Computed values

[DFT (r2SCAN)] orthorhombic chromium monoboride: mean Bader atomic volume of chromium = 8.7 Å3, mean Bader atomic volume of boron = 7.9 Å3
[DFT (r2SCAN)] F7 Hf1 Rb1 Yb1 (Cmcm, orthorhombic): mean Bader atomic volume of rubidium = 27.2 Å3, mean Bader atomic volume of ytterbium = 14.6 Å3, mean Bader atomic volume of hafnium = 9.6 Å3, mean Bader atomic volume of fluorine = 15.9 Å3
[r2SCAN+rVV10] Ba1 Bi1 Br1 Ca1 (R-3m, rhombohedral): mean Bader atomic volume of barium = 29.6 Å3, mean Bader atomic volume of calcium = 17.6 Å3, mean Bader atomic volume of bismuth = 66.2 Å3, mean Bader atomic volume of bromine = 40.3 Å3
[DFT (r2SCAN)] Al4 Ge2 Mo1 W2 (C2, monoclinic): mean Bader atomic volume of tungsten = 22.8 Å3, mean Bader atomic volume of molybdenum = 22.6 Å3, mean Bader atomic volume of aluminum = 8.0 Å3, mean Bader atomic volume of germanium = 17.6 Å3
[DFT (r2SCAN)] Au1 Fr1 (Cmcm, orthorhombic): mean Bader atomic volume of francium = 44.4 Å3, mean Bader atomic volume of gold = 38.5 Å3
[DFT (r2SCAN)] Al1 La4 Sn3 (Pmm2, orthorhombic): mean Bader atomic volume of lanthanum = 27.3 Å3, mean Bader atomic volume of aluminum = 29.7 Å3, mean Bader atomic volume of tin = 38.3 Å3
[r2SCAN+rVV10] C7H8N2S (P2_1/c, monoclinic): mean Bader atomic volume of carbon = 9.8 Å3, mean Bader atomic volume of hydrogen = 5.8 Å3, mean Bader atomic volume of nitrogen = 14.9 Å3, mean Bader atomic volume of sulfur = 23.8 Å3
[DFT (r2SCAN)] Heusler Ru2NbGa: mean Bader atomic volume of ruthenium = 17.1 Å3, mean Bader atomic volume of niobium = 12.2 Å3, mean Bader atomic volume of gallium = 11.9 Å3